DFT results

DFT-r2SCAN gives KNaO (C2/m) a mean atomic volume of 17.8 Å^3/atom.